formula & case & theory & remark & separation between the Si under attack and the departing C [Å] & distance between the attacked Si and the O of the molecule [Å] & r(O_mol···H_transferred) [Å] & distance between the leaving-group carbon and the transferring hydrogen [Å] \\
\hline
hydrogenated amorphous silicon carbonitride (SiCN:H) with 39% H (modelled as Si36N22C28H54) & reaction Si-C + CH3OH → Si-OCH3 + H-C of one molecule with one Si-C bond, at one 1.89 Å bond picked for a low product, with the attacked Si bonded to 1 H, 1 N and 2 C, and the leaving C to 1 H and 3 Si at angles of 90°, 110° and 146° to the bond, in the product & r2SCAN+rVV10 & the glass is a bond-switching model & 3.78 & 1.66 & 3.69 & 1.10 \\